Computed values

At the DFT-r2SCAN level, N on O's site with added H near the interface of amorphous SiO₂ on amorphous InGaZnO₄ (model 2) (1.5 Å deep in a-InGaZnO₄, measured from interface 1) (remark: one site in one model; a metastable level in HSE06; the glass itself may hold the carrier; the passivant doesn't stay bonded at the defect; a nearby site is lower; a lower state of another sort isn't counted; includes a wider rearrangement of the stack; an unsure charge correction; its depth differs with its charge; the same calculation in HSE06 missed its lab check) shows a trap energy E_T − E_V for the +4/+3 transition, with respect to the a-InGaZnO₄ valence band of 0.64 eV. At the DFT-HSE06 level, V_O+NH near the interface of amorphous Al₂O₃ on amorphous InGaZnO₄ (0.7 Å deep in a-InGaZnO₄, measured from interface 2) (remark: one site in one model; a metastable level; the glass itself may hold the carrier; the passivant doesn't stay bonded at the defect; includes a wider rearrangement of the stack; this method missed its lab check) shows a trap energy E_T − E_V for the +2/+1 transition, with respect to the a-InGaZnO₄ valence band of 2.17 eV. According to DFT-r2SCAN, O-vacancy defect near the interface of an amorphous HfO₂ film on amorphous InGaZnO₄ (interface 1, depth 0.0 Å into a-HfO₂, CN(Hf) = 2, CN(In) = 1, CN(Zn) = 1) (remark: one site in one model; a metastable level in HSE06; includes a wider rearrangement of the stack; not converged with the cell's size; the same calculation in HSE06 missed its lab check) has a trap energy E_T − E_V for the +1/0 transition, with respect to the a-InGaZnO₄ valence band of 0.97 eV.